Computed values

According to GGA-PBEsol, neutral Mo on the As site (MoAs) (6-fold site) in MoPAs (space group Cm) (36 atoms per supercell) has a mean density of states in a window of roughly ±0.4 eV centred on EF of 0.434 states/eV per atom. According to GGA-PBEsol, Bi replacing Si (BiSi) (site 4 of 4) in Sn₂Si₄C₅Ge (space group P3m1) (6.25% Bi-doped) has a mean density of states in a window of roughly ±0.4 eV centred on EF of 0.151 states/eV per atom. According to GGA-PBE, Hf₂Au (space group I4/mmm) (ε_biaxial = -0.75%, strain plane (001)) has a mean density of states in a window of roughly ±0.4 eV centred on EF of 0.465 states/eV per atom. According to GGA-PBEsol, In₂Ga₂SbAsBi₂ (space group R3m) has a mean density of states in a window of roughly ±0.4 eV centred on EF of 0.141 states/eV per atom and an excess enthalpy over a mechanical mixture of R3m InGaSbBi and R3m InGaAsBi of 5.681 meV atom⁻¹. At the PBE+D3(BJ) level, a neutral Mo vacancy (Vac_Mo) (site 1 of 2) in WMo₂VS₈ (space group Cm) (24 atoms per supercell) shows a mean density of states in a window of roughly ±0.4 eV centred on EF of 0.302 states/eV per atom. According to r2SCAN meta-GGA, a neutral As vacancy (VAs) in KFe₂As₂ (space group I4/mmm) (25 atoms per supercell) (remark: doubtful) has a mean density of states in a window of roughly ±0.4 eV centred on EF of 0.471 states/eV per atom, a spin polarization near EF of -28.75 %, a total magnetization of the cell of 11.74 μ_B and a maximum local spin moment of 2.422 μ_B. At the r2SCAN meta-GGA level, zincblende gadolinium(II) oxide shows a mean density of states in a window of roughly ±0.4 eV centred on EF of 0.288 states/eV per atom, a spin polarization near EF of 69.54 % and a maximum local spin moment of 7.008 μ_B. At the DFT-LDA level, a neutral O interstitial in Fe2Co3Ni3 (space group P-4m2) (32-atom cell) shows a mean density of states in a window of roughly ±0.4 eV centred on EF of 1.030 states/eV per atom, a spin polarization near EF of -22.81 %, a total magnetization of the cell of 44.11 μ_B and a maximum local spin moment of 2.532 μ_B. According to GGA-PBEsol, Hf replacing Zr (HfZr) (site 2 of 2) in ZrTiN₂ (space group C2/m) (11.1% Hf-doped) has a mean density of states in a window of roughly ±0.4 eV centred on EF of 0.409 states/eV per atom. At the GGA-PBEsol level, Zr replacing Ti (ZrTi) in C15 TiCo₂ (space group Fd-3m) (site fraction 1/8) shows a mean density of states in a window of roughly ±0.4 eV centred on EF of 1.377 states/eV per atom. According to MS2, HfFeGe (space group P-62m) has a mean density of states in a window of roughly ±0.4 eV centred on EF of 0.581 states/eV per atom. According to r2SCAN meta-GGA, an ultrathin sheet of SnSiSTe₃ has a mean density of states in a window of roughly ±0.4 eV centred on EF of 0.311 states/eV per atom. According to GGA-PBEsol, Sr₂GaAl₂Ge (space group Pmm2) has a mean density of states in a window of roughly ±0.4 eV centred on EF of 0.391 states/eV per atom. According to GGA-PBE, In substituting for Zn in CuZnS2 (space group P-4m2) (25% In) (remark: doubtful) has a mean density of states in a window of roughly ±0.4 eV centred on EF of 0.543 states/eV per atom. According to DFT-LDA, Pd replacing Ni (PdNi) (next to 1 Ge, 6 Ni and 6 Si) in Ni₄GeSi₃ (space group R3) (12.5% Pd-doped) has a mean density of states in a window of roughly ±0.4 eV centred on EF of 0.397 states/eV per atom. At the rev-vdW-DF2 level, neutral Bi on the Pd site (BiPd) in tetragonal Bi₂Pd (-1.2% biaxial strain in the (001) plane, 27-atom supercell) shows a mean density of states in a window of roughly ±0.4 eV centred on EF of 0.467 states/eV per atom.